We ran DFT-r2SCAN on VMnFeIr (space group F4̄3m) and found that its L* value is 83, its a* value is 4, its CIE b* is -3 and its CIELAB chroma C* is 5.
When Y2AuTe (space group Cmcm) is calculated with r²SCAN+rVV10, the L* value is 66, the a* value is 6, the CIE b* is 11 and the CIELAB chroma C* is 13.
When Ca₂InGa (space group P4/mmm) is calculated with DFT-r2SCAN, the L* value is 83, the a* value is 7, the CIE b* is 9 and the CIELAB chroma C* is 11.
When Li₂AgBi (space group F4̄3m) is calculated with DFT-r2SCAN, the L* value is 69, the a* value is 3, the CIE b* is -3 and the CIELAB chroma C* is 4.
We ran DFT-r2SCAN on Ho₂SbO₂ (space group I4/mmm) and found that its L* value is 70, its a* value is 23, its CIE b* is 48 and its CIELAB chroma C* is 53.
We ran DFT-r2SCAN on ScMnPt₂ (space group I4/mmm) and found that its L* value is 77, its a* value is 2, its CIE b* is 11 and its CIELAB chroma C* is 11.
When Ti₅P₃ (space group P6₃/mcm) is calculated with DFT-r2SCAN, the L* value is 79, the a* value is 0.00, the CIE b* is 7 and the CIELAB chroma C* is 7.
When La₃Y₃ScSe₈ (space group R3̄m) is calculated with r²SCAN+rVV10, the L* value is 44, the a* value is 1, the CIE b* is 8 and the CIELAB chroma C* is 8.
We ran DFT-r2SCAN on Zr2ZnAs (space group Amm2) and found that its L* value is 71, its a* value is 6, its CIE b* is 0.00 and its CIELAB chroma C* is 6.
When La₄IrSn₂ (space group C2/m) is calculated with DFT-r2SCAN, the L* value is 74, the a* value is 3, the CIE b* is 2 and the CIELAB chroma C* is 4.
When Ca2Mg3Ga2 (space group C2/m) is calculated with DFT-r2SCAN, the L* value is 86, the a* value is -1, the CIE b* is 4 and the CIELAB chroma C* is 5.
When Au₂AlSn (space group R3̄m) is calculated with DFT-r2SCAN, the L* value is 89, the a* value is -1, the CIE b* is 5 and the CIELAB chroma C* is 5.
We ran DFT-r2SCAN on BaCaAu₄Sn₂ (space group R3̄m) and found that its L* value is 85, its a* value is 1, its CIE b* is 4 and its CIELAB chroma C* is 5.
We ran DFT-r2SCAN on MoCrMn (space group Imma) and found that its L* value is 83, its a* value is -1, its CIE b* is 1 and its CIELAB chroma C* is 1.
We ran DFT-r2SCAN on BiRh₂Se₂ (space group P2₁/m) and found that its L* value is 77, its a* value is -1, its CIE b* is 5 and its CIELAB chroma C* is 5.
We ran DFT-r2SCAN on PtRhTe₂ (space group Amm2) and found that its L* value is 78, its a* value is 1, its CIE b* is 2 and its CIELAB chroma C* is 3.